Simulation summary

HSE06 on r2SCAN geometries run on amorphous indium zinc oxide with an atomic In:Zn ratio of 1:2, O atom (neighbours Zn at 1.97 Å (which has 4 O), Zn at 2.03 Å (5 O), In at 2.18 Å (5 O), In at 2.26 Å (6 O); 2.44 Å from the defect) at interstitial H (charge 0; as H on metal; nearest metals Zn at 1.7 Å, Zn at 1.8 Å, In at 2.3 Å, In at 2.7 Å and Zn at 3.5 Å) (remark: a learned potential made the glass; this form is never the stable one in HSE06) finished: s-orbital spin population in the atom's PAW sphere = 0.004 electrons, p contribution to the atom's net spin in its projector augmented-wave (PAW) sphere = 0.067 electrons
r²SCAN run on amorphous InGaZnO4, O atom (bonded to 3 In at 2.07 to 2.26 Å), defect-free, quenched sample 7 (remark: such values missed their lab check; a learned potential made the glass) finished: ¹⁷O quadrupole coupling constant (C_Q) = 5.36 MHz, asymmetry parameter η of the electric field gradient tensor = 0.43
transition-state theory on optB88-vdW//r2SCAN+rVV10 run on dried amorphous SiO2, with strained, exposed Si and 1.4 free OH per nm², reaction O-H* + Ru(tmm)(CO)3 → O-Ru(CO)3(tmm·H)* (Ru(tmm)(CO)3 = tricarbonyl(trimethylenemethane)ruthenium), 1.45 nm² cell, gas at 10 Pa (remark: r2SCAN+rVV10 missed its lab check on sticking probabilities; a lower path may exist; one patch of a glass that a learned potential made; the saddle covers only part of the step; the saddle may be that of another motion; the slab has a lower form) finished: Arrhenius activation energy at 250 °C, relative to the adsorbed state = 0.78 eV, log10 k_fwd (k_fwd in s⁻¹, adsorbed reactant) at 250 °C = 5.1, log kb (base 10, backward reaction, s⁻¹) at 250 °C = 3.6, log10(r_fwd / s⁻¹) per site at 250 °C, reverse reaction neglected = -0.9
r2SCAN+rVV10 run on amorphous Si42C10O64 cell representing H-free SiOC with 9 at.% C, one Cl2 molecule, min.-energy site, 1 cell, d(center–nearest atom) = 3.26 Å in pristine glass, min. contact d(Cl···O) = 3.04 Å (remark: not checked against measurements; the glass is a bond-switching model; for the intact gas, which may also react with the glass) finished: solution energy (relative to the free gas, negative if bound) = -0.66 eV, ZPE correction to the solution energy = 0.02 eV
r²SCAN run on amorphous In-Ga-Zn-O (In:Ga:Zn = 1:2:1), H atom (neighbours Ga at 1.69 Å (which has 4 O), In at 2.23 Å (4 O); nearest O at 2.56 and 2.69 Å) at an O vacancy holding one H (charge 0; as H on metal; the missing O was bonded to 2 In, 1 Ga and 1 Zn; nearest metals In at 1.7 Å, Zn at 1.9 Å, Ga at 2.5 Å, In at 2.7 Å and Zn at 3.9 Å) (remark: not checked against measurements; a learned potential made the glass; this form is never the stable one in HSE06) finished: one-third of the trace of the ¹H hyperfine tensor = 147 MHz, ¹H hyperfine interaction along the principal axis of weakest coupling = 139 MHz, A_mid(¹H) (hyperfine principal value of intermediate magnitude) = 141 MHz, principal ¹H hyperfine coupling constant of greatest magnitude = 160 MHz
PBEsol on r2SCAN geometries run on Ta4N3 (I4/mmm), interstitial W, an ordered alloy (remark: not checked against measurements) finished: E_sol(W) vs. bulk W = 8.99 eV
HSE06 on r2SCAN geometries run on amorphous gallium zinc oxide with an atomic Ga:Zn ratio of 1:1, O atom (bonded to 2 Ga and 1 Zn; 3.46 Å from the defect) at interstitial H (charge -1; as a hydroxyl; nearest metals Ga at 2.3 Å, Zn at 2.5 Å, Zn at 2.8 Å, Zn at 2.9 Å and Zn at 3.0 Å) (remark: such values missed their lab check; a learned potential made the glass; metals trap two of the electrons, and in HSE06 such forms are almost never as stable as charge +1; includes a lasting rearrangement of the glass; the sign means little, as η is near 1) finished: ¹⁷O quadrupole coupling constant (C_Q) = 4.59 MHz
r2SCAN+rVV10 run on initially bare bixbyite In2O3(111), after adsorbing 1.7 HCl per nm², reaction HCl(g) → HCl(surface, split or whole), 1.78 nm² cell (remark: not checked against measurements) finished: avg. reaction energy, zero to current coverage = -2.67 eV, avg. reaction energy, initial coverage 0.6 nm⁻², final coverage as stated = -2.60 eV
optB88-vdW//rev-vdW-DF2 run on reaction 3 Ir(CH2CHCH2)(CO)3(g) + 10 SiH3Cl(g) → Ir3Si5(s) + 3 CH3CHCH2(g) + 5 SiCl2(g) + 9 CO(g) + 27/2 H2(g) (remark: this method missed its lab check, putting depositions too far uphill) finished: ΔE_elec of reaction = 5.37 eV, reaction free energy at 200 °C with each gas at 1 bar = -6.19 eV, reaction free energy at 300 °C with each gas at 1 bar = -8.40 eV, reaction free energy at 400 °C with each gas at 1 bar = -10.59 eV
ωB97M-V//ωB97X-D3(BJ) run on gaseous LaI2, name: lanthanum diiodide finished: proportion of La 6s character in the extra electron's orbital in the optimised anion structure = 64 %, proportion of La 5d character in the extra electron's orbital in the optimised anion structure = 32 %, r_rms of the extra electron's orbital in the relaxed anion = 2.5 Å
rev-vdW-DF2 run on elementary step CH2CH(CH2)O* + * → CH2CH(CH)O* + H* on Ir(111) (remark: not checked against measurements) finished: reaction energy relative to isolated adsorbed species, without coadsorbate interactions = 0.49 eV
harmonic transition-state theory on optB88-vdW//rev-vdW-DF2 run on reaction Rh(C2H4)2(acac)* + O* → Rh(C2H4)2* + CH3C(O)2CHC(CH3)O* on Rh(211), acac: acetylacetonate (remark: the same calculation in rev-vdW-DF2 missed its lab check on barriers; only an estimate, as no saddle converged) finished: log10 of the forward rate constant in s⁻¹ at 200 °C, per site at unit coverages = 6.5, log10 of the forward rate constant in s⁻¹ at 300 °C, per site at unit coverages = 7.8, log10 of the forward rate constant in s⁻¹ at 400 °C, per site at unit coverages = 8.7
CCSD(T)//ωB97X-D3(BJ) run on gas-phase dissociative ionization e⁻ + TeCl(SMe) → Te(SMe)⁺ + Cl + 2 e⁻ (remark: not checked against measurements; a ground state's spin is unsure) finished: thermochemical threshold Eth(0 K) = 10.77 eV
r2SCAN+rVV10 run on a single W adatom on one layer of pseudomorphic Al on Ru(0001) (remark: not checked against measurements; functionals disagree on its spin; the added element's arrangement is assumed) finished: lowest hopping diffusion barrier = 0.271 eV
r2SCAN with a full core hole run on amorphous In-Ga-Zn-O (In:Ga:Zn = 3:1:1), O atom (neighbours Ga at 1.88 Å (which has 4 O), Zn at 2.17 Å (4 O), In at 2.20 Å (6 O), In at 2.23 Å (5 O); 2.69 Å from the defect) at an O vacancy (charge +2; the missing O was bonded to 3 In and 1 Ga; nearest metals Ga at 2.1 Å, In at 2.5 Å, In at 2.5 Å, In at 2.7 Å and In at 3.3 Å) (remark: such values missed their lab check; a learned potential made the glass) finished: defect-induced shift of the same atom's O K-edge onset = -0.43 eV, O K-edge NEXAFS centroid shift referenced to the same atom without the defect = -0.06 eV
r2SCAN+rVV10 run on a-HfO2 (6.7 OH/nm²), reaction Hf(MeCp)2Me2 → Hf(MeCp)2Me* + Me* (Hf(MeCp)2Me2 = dimethylbis(methylcyclopentadienyl)hafnium), cell footprint 1.19 nm² (remark: this method missed its lab check on barriers; a lower path may exist; crowded by its periodic images; one patch of a glass that a learned potential made; other bonds change too) finished: Ea from the adsorbed state = 1.46 eV